Computed values

- NaFePO4 (Cmcm): r2SCAN+U density 3.72 g/cm³ [measured: NaFePO4 (maricite, Pnma): density 3.66 g/cm³]
- Cu2PdCl4 (C2/m, #12): HSEsol net moment 0.00 μB per atom
- Ag2AuTl2In4 (I4/mmm, #139): r²SCAN volume 25.0 Å³ per atom
- PoTeSe (R3m, #160): HSE06 calculated band gap 1.00 eV
- CrCo4Ga2Si (P4/mmm, #123): r²SCAN net moment 0.57 μB per atom
- RaBa2(O2)3 (I4/mmm, #139): HSE06 calculated band gap 3.86 eV
- Ba2TaMoO6 (Fm-3m, #225): r2SCANh magnetisation 0.00 T
- NaSnN (P63mc): HSE06 calculated band gap 1.79 eV
- BiHfTaO6 (Pc): r²SCAN energy of formation -2.83 eV per atom
- Ti3CoB2 (Pmm2, #25): r²SCAN net moment 0.10 μB per atom
- TlFe2S3 (Cmcm, #63): r²SCAN density 5.02 g/cm³, energy above competing phases -20 meV/atom [measured: TlFe2S3 (picotpaulite): density 5.23 g/cm³]
- V6Ge2C (P-3m1, #164): r²SCAN energy of formation -0.40 eV per atom